Simulation summary

Q: What does r2SCAN ΔSCF give for a N–Be defect pair (N_As–Be_Ga) in gallium(III) arsenide (charge -1, atom: Be with 1 N at 1.77 Å and 3 As at 2.43 to 2.44 Å, part of the defect) (remark: such values missed their lab check, which had only other elements; one k-point can split like atoms by about 0.3 eV; functionals differ on Be's initial-state shifts)?
A: The initial-state part of the Be 1s shift (relative to Be on Ga's site at charge -1) is 0.43 eV and the final-state (screening) part of the Be 1s shift (relative to Be on Ga's site at charge -1) is 0.41 eV.

Q: What does detailed balance with unit sticking on optB88-vdW//rev-vdW-DF2 give for Mo(PF3)6 adsorbed on Si-terminated Mo3Si(110) (remark: the same calculation in rev-vdW-DF2 missed its lab check on binding energies)?
A: The log10 of the desorption rate constant in s⁻¹ (200 °C) is 10.9, the log10 of the desorption rate constant in s⁻¹ (300 °C) is 12.0 and the log10 of the desorption rate constant in s⁻¹ (400 °C) is 12.8.

Q: What does r2SCAN on HSE06 geometries give for Ag on the Al site (Ag_Al) in alpha-aluminium oxide (charge -1, spin 1/2, about C1 symmetry, nucleus: O with 3 Al at 1.81 to 1.95 Å and 1 Ag at 2.02 Å, 2.02 Å from the atom with the most spin) (remark: in a test radical the isotropic part was over 25% off the all-electron value)?
A: The isotropic ¹⁷O hyperfine coupling a is -59.6 MHz and the axial ¹⁷O hyperfine coupling b (A∥ = a + 2b) is -27.4 MHz.

Q: What does r2SCAN+rVV10 give for non-polar orthorhombic (Pbcn) HfO2 with C on 1.56% of the anion sites and compensating vacancies on 1.56% of the O sites (stress-free, Hf32CO62 cell)?
A: The volume per cation site is 35.96 Å³.

Task: estimate the transition-state theory on rev-vdW-DF2 on r2SCAN+rVV10 geometries result for one H2O molecule in amorphous GeO2 (remark: not checked against measurements; a learned potential made the glass; may hold only below about 10^-1 Pa; uncertain by an order of magnitude or more; a real film may be far more permeable; in some cells what the saddle joins is unconfirmed, or one of the path's saddles is unconfirmed, so the barrier may be too low, or a lower path may be missing, or the gas only turns or shifts at the saddle).
Answer: log10 of the permeability in mol/(m s Pa) (dilute gas, 25 °C, median over 5 cells) -16.9

Q: What does rev-vdW-DF2 give for the band of the bend of OH bonded to Hf and two Zr (the lower in wavenumber of 2 such; one mode per cell) at the reacting site after the step O-H* + HfCl4 → O-HfCl3* + HCl on ZrO2(001) (monoclinic, hydroxylated, 7.5 bridging OH/nm²) (1.1 nm² cell) (remark: such values missed their lab check in r2SCAN+rVV10; the product may have lower forms; less sure, as it couples to atoms that were held)?
A: The harmonic wavenumber is 561 cm-1.

Q: What does LAK ΔSCF on r2SCAN geometries give for a Ga atom (neighbours O at 1.82, 1.87, 2.04 and 2.12 Å; H at 1.69 Å; nearest metal Zn at 2.72 Å; 1.67 Å from the defect) at an O vacancy holding one H (charge +1; as H on metal; the missing O was bonded to 2 In and 1 Ga; nearest metals Ga at 1.7 Å, In at 2.2 Å, In at 2.3 Å, Ga at 3.0 Å and Zn at 3.1 Å) in a-InGaZnO4 at a low density of 4.75 g/cm³ (remark: not checked against measurements; a learned potential made the glass; without the cell's charged background, about 0.2 eV higher per unit of positive charge)?
A: The core-level Ga 2p binding-energy shift (relative to its element's mean in the defect-free film) is -0.04 eV.

Task: estimate the RPBE ΔSCF on r2SCAN+rVV10 geometries result for a C atom (in C5O5W; bonded to O and W; one of 3 alike) of the adsorbed product of the step W(CO)6 → W(CO)5* + CO* on bare Ru(0001) (coverage 0.99 per nm²) (remark: its lab check passed, but had no case like this; the product may have lower forms).
Answer: core-level C 1s binding energy (from the Fermi level, calibrated to one measured line) 285.72 eV